Within rSCAN, MoP₂Sb₂W (space group Cm) is found to have an E_form of -0.07 eV atom⁻¹.
AlCu₂O₄Sc (space group P3̄m1) (m/n superlattice, m = 1, n = 1) was studied in PBEsol, where its volumetric mass density equals 4.867 g/cm3, its ⟨dNN⟩ equals 1.876 Å, its a equals 3.021 Å, its c equals 11.35 Å, its average distance d_avg from Sc to the 6 nearest atoms equals 2.057 Å and its average distance d_avg from Al to the 6 nearest atoms equals 1.971 Å.
Within MACE-MPA-0 (machine-learned potential), SrPd2AsP (space group I4mm) is found to have an E_form of -0.79 eV atom⁻¹.
Within PBEsol, CoIrAl2 (space group P4/mmm) (remark: doubtful) is found to have a maximum site-projected spin moment of 0.157 μ_B.